Simulation summary

Task: estimate the PBE result for Cu4OSe (#215).
Answer: hole mass (harmonic mean over directions) 0.455 m_e

Q: What does LDA give for 2H-PbI2?
A: The hole mass (harmonic mean over directions) is 0.904 m_e.

Task: estimate the r²SCAN result for AlInGa2Sb4 (#111).
Answer: hole mass (harmonic mean over directions) 0.088 m_e and energy of mixing from Al3InSb4 and InGa3Sb4 in the P-43m structure 1.993 meV/atom

Task: estimate the r2SCAN+D3(BJ) result for HfZr2S4Se2 (#8).
Answer: hole mass (harmonic mean over directions) 0.316 m_e and energy of mixing from Hf3S4Se2 and Zr3S4Se2 in the C2/m structure -0.552 meV/atom

Task: estimate the r²SCAN result for In3AsP2 (Cc).
Answer: hole mass (harmonic mean over directions) 0.122 m_e

Q: What does optB88-vdW give for a free-standing 2D crystal of InSe (#160) (2-layer-thick film)?
A: The hole mass (harmonic mean over directions) is 2.334 m_e.

Q: What does WC give for AlGaP2 (Cm)?
A: The hole mass (harmonic mean over directions) is 0.268 m_e.

Task: estimate the LDA result for niningerite (MgS).
Answer: hole mass (harmonic mean over directions) 0.476 m_e and highest zone-centre vibration of the computed cell 319.1 cm⁻¹

Task: estimate the GLLB-SC result for Mg3Se2S (#36).
Answer: hole mass (harmonic mean over directions) 0.761 m_e

Task: estimate the AM05 result for CdZnSnGeO6 (#146).
Answer: hole mass (harmonic mean over directions) 3.237 m_e

Q: What does r²SCAN give for SnSiO4 (#5)?
A: The hole mass (harmonic mean over directions) is 2.370 m_e.

Q: What does PBEsol give for Sc2TiSiO7 (#8) (remark: doubtful)?
A: The hole mass (harmonic mean over directions) is 4.680 m_e.

Task: estimate the PBE+D3(BJ) result for In4Al3GaS2Se6 (#156).
Answer: hole mass (harmonic mean over directions) 0.321 m_e

Q: What does r²SCAN give for TiO2 (#180) (remark: doubtful)?
A: The hole mass (harmonic mean over directions) is 1.735 m_e.
Experiment gives TiO2 (anatase, I41/amd) a hole mass of 0.8 m_e.

Q: What does PW91 give for SnSi3O8 (#5)?
A: The hole mass (harmonic mean over directions) is 3.177 m_e.

Task: estimate the PBE+D3(BJ) result for Hf4ZrSe10 (#12) (remark: doubtful: the gap is so narrow that the bands may be inverted).
Answer: hole mass (harmonic mean over directions) 0.374 m_e

Task: estimate the r²SCAN result for Mg2Cd2HgTe2Se3 (#1).
Answer: hole mass (harmonic mean over directions) 0.320 m_e and energy of mixing from Mg2Cd2HgTe5 and Mg2Cd2HgSe5 in the C2 structure 19.67 meV/atom

Q: What does PBE+D3(BJ) give for Bi2Te3 (#166) (remark: doubtful: the gap is so narrow that the bands may be inverted)?
A: The hole mass (harmonic mean over directions) is 0.058 m_e.
In experiments on it, the hole mass is 0.21 m_e (300 K).

Q: What does PBE give for SiGe3N4O2 (P1) (remark: doubtful)?
A: The hole mass (harmonic mean over directions) is 2.646 m_e.

Task: estimate the optB86b-vdW+U result for Sn2ZnO3 (P21/m) (remark: doubtful).
Answer: hole mass (harmonic mean over directions) 1.615 m_e

Q: What does GLLB-SC give for a free-standing 2D crystal of HfZrSe4 (#12) (1-layer)?
A: The hole mass (harmonic mean over directions) is 0.213 m_e.

Task: estimate the r2SCAN+rVV10 result for InGaSe2 (#186).
Answer: hole mass (harmonic mean over directions) 0.208 m_e

Task: estimate the PBE+D3(BJ) result for a sheet of Sn5S7Se3 (Cm) (2 layers).
Answer: hole mass (harmonic mean over directions) 0.362 m_e

Q: What does PBE give for MgCdAlIn3S8 (#160) (remark: doubtful)?
A: The hole mass (harmonic mean over directions) is 0.840 m_e.